[r2SCAN ΔSCF on r2SCAN+rVV10 geometries] Mo(110) with one threefold-site O atom per two top-layer Mo atoms (2×1 periodicity), C atom (bonded to H, 2 C and Zr; one of 5 alike) of intact adsorbed ZrCp(NMe2)3, coverage = 0.89/nm2 (remark: not checked against measurements; at best metastable, as a reacted form is lower; a charge-transfer final state, so the main line may lie higher): core-level C 1s binding-energy shift (relative to C bonded to H, 2 C and Zr in gaseous ZrCp(NMe2)3, after adding the adsorbate-free surface's work function) = 0.12 eV, final-state (screening) part of the C 1s shift (relative to C bonded to H, 2 C and Zr in gaseous ZrCp(NMe2)3, after adding the adsorbate-free surface's work function) = -1.52 eV
[PBEsol ΔSCF on r2SCAN+rVV10 geometries] amorphous SiO2 with a surface OH density of 4.1 nm⁻², C atom (in C2H4O; bonded to H, O and C, and to O of the surface) of reacted MeCHO (inserted into a surface Si-O bond), coverage = 0.69/nm2 (remark: not checked against measurements; one small patch, and a learned potential made the glass; the surface is metastable, as it has a lower form; other products may be lower): core-level C 1s binding-energy shift (relative to C bonded to H, O and C in gaseous MeCHO) = -0.01 eV
[r2SCAN ΔSCF on r2SCAN+rVV10 geometries] hydroxylated (-111) surface of monoclinic HfO2 with 2.3 terminal and 2.3 bridging OH groups per nm², C atom (bonded to 2 H, O and C; one of 3 alike) of intact adsorbed (3-aminopropyl)triethoxysilane, coverage = 0.76/nm2 (remark: not checked against measurements; partly dissociated, with a bond stretched by over 18%; a bond of the surface opens): core-level C 1s binding-energy shift (relative to C bonded to 2 H, O and C in gaseous APTES) = -0.73 eV, initial-state part of the C 1s shift (relative to C bonded to 2 H, O and C in gaseous APTES) = 0.48 eV, final-state (screening) part of the C 1s shift (relative to C bonded to 2 H, O and C in gaseous APTES) = -1.21 eV
[HSE06 ΔSCF on r2SCAN+rVV10 geometries] Al2O3(0001) (α phase, clean surface), C atom (bonded to 2 H and 2 C; one of 2 alike) of intact adsorbed Ru(EtCp)2, coverage = 0.73/nm2 (remark: not checked against measurements): core-level C 1s binding-energy shift (relative to C bonded to 2 H and 2 C in gaseous Ru(EtCp)2) = -0.03 eV
[HSE06 ΔSCF on r2SCAN+rVV10 geometries] hydrogen-passivated Si(100)-2×1 surface with a single H on every dimer atom, C atom (in C5H3F6O2; bonded to 3 F and C; one of 2 alike) of reacted hexafluoroacetylacetone (enol) (turned into C5H3F6O2 (with H from the slab, on Si)), coverage = 0.85/nm2 (remark: not checked against measurements; other products may be lower): C 1s core-level shift (CLS) referenced to C in gas-phase hfacH bound to 3 F and C with bond lengths to heavy atoms of 1.34, 1.34, 1.34 and 1.52 Å = -2.11 eV
[PBEsol ΔSCF on r2SCAN+rVV10 geometries] (0001) surface of ruthenium with every fcc hollow occupied by one hydrogen atom, C atom (in C4H9O; bonded to 2 H and 2 C; one of 2 alike) of reacted butanal (turned into C4H9O (with H from the slab, on Ru)), coverage = 0.99/nm2 (remark: not checked against measurements; other products may be lower; the hole is probably overscreened in this small cell): core-level C 1s binding-energy shift (relative to C bonded to 2 H and 2 C in gaseous butanal, 1.52 and 1.52 Å from its heavy neighbours, after adding the adsorbate-free surface's work function) = -1.24 eV
[HSE06 ΔSCF on r2SCAN geometries] 4H-silicon carbide, Si-site Nb (NbSi), 4H polytype, charge +1, on the Si site with 4 C at 1.88 to 1.89 Å, atom: C with 3 Si at 1.88 to 1.89 Å and 1 Nb at 2.02 Å, 2.0 Å from the defect (remark: such values missed their lab check): C 1s XPS chemical shift vs. the equivalent site in the defect-free crystal = 0.30 eV, C 1s XPS chemical shift vs. the mean of all carbon sites in the defect-free crystal = 0.28 eV